{"formula": "Al1 C1 Co2 Fe1", "sg": "P2/m", "case": "Mo_Fe center, 1 out of 6", "xc": "r2SCAN+rVV10", "remark": "doubtful: it includes the strain energy of another functional's geometry", "substitution energy [eV]": 0.30}
{"formula": "Rh2O3(II)-type Al2O3", "case": "vanadium incorporated on the aluminum sublattice, 1 out of 16", "xc": "r2SCAN+D3(BJ)", "remark": "doubtful: it includes the strain energy of another functional's geometry", "substitution energy [eV]": 1.99}
{"formula": "Mg3 Pt4 Zn1", "sg": "C2/m", "case": "Hg_Zn center, 1 out of 4", "xc": "rev-vdW-DF2", "remark": "doubtful: it includes the strain energy of another functional's geometry", "substitution energy [eV]": 1.29}
{"formula": "Cu3 Ga4 Ge1 Sr2", "sg": "P-4m2", "case": "Sn_Ge center, 1 out of 4", "xc": "DFT (LDA)", "remark": "doubtful: it includes the strain energy of another functional's geometry", "substitution energy [eV]": 0.05}
{"formula": "Al2 Ru1", "sg": "I4/mmm", "case": "Mg_Al center, 1 out of 18", "xc": "DFT-r2SCAN", "substitution energy [eV]": 1.05}
{"formula": "Au1 In5 La1", "sg": "P4/mmm", "case": "Pb_In center (12-fold site), 1 out of 20", "xc": "DFT-PBEsol", "remark": "doubtful", "substitution energy [eV]": 0.13}
{"formula": "Ca1 O11 Ta4", "sg": "P6_322", "case": "vanadium incorporated on the tantalum sublattice (site 2 of 2), 1 out of 8", "xc": "DFT-PBEsol", "substitution energy [eV]": 2.54}
{"formula": "RbK2P", "sg": "Fm-3m", "case": "As substituting for P, 1 in 8", "xc": "DFT-HSE06", "substitution energy [eV]": -0.56}
{"formula": "O5 Si1 Sr3", "sg": "I4/mcm", "case": "Ba_Sr center (8-fold site), 1 out of 12", "xc": "DFT-r2SCAN", "substitution energy [eV]": 0.61}
{"formula": "InSb-IV", "sg": "Cmcm", "case": "P substituting for Sb (6-fold site), 1 in 12", "xc": "DFT-PBEsol", "substitution energy [eV]": 0.28}
{"formula": "FeSi2", "sg": "P4/mmm", "case": "Ga substituting for Si, 1 in 16", "xc": "DFT-PBEsol", "substitution energy [eV]": 0.33}
{"formula": "B4 Ta3", "sg": "Immm", "case": "Br_B center (3-fold site), 1 out of 20", "xc": "DFT (LDA)", "remark": "doubtful: it includes the strain energy of another functional's geometry", "substitution energy [eV]": 10.08}
{"formula": "tetragonal SrTiO3", "sg": "I4/mcm", "case": "Te_Ti center, 1 out of 8", "xc": "DFT-HSE06", "remark": "doubtful: it includes the strain energy of another functional's geometry", "substitution energy [eV]": 9.12}
{"formula": "Mg3 N2", "sg": "Ia-3", "case": "Pt_Mg center, 1 out of 24", "xc": "rev-vdW-DF2", "remark": "doubtful: it includes the strain energy of another functional's geometry", "substitution energy [eV]": 3.60}
{"formula": "HfTi4NbN6", "sg": "P3m1", "case": "Mn substituting for Ti (site 1 of 4), 1 in 16", "xc": "MACE-MPA-0 (machine-learned potential)", "substitution energy [eV]": 3.39}
{"formula": "Cr1 Mn4 W1", "sg": "F-43m", "case": "Mo_W center, 1 out of 4", "xc": "DFT-r2SCAN", "substitution energy [eV]": 0.06}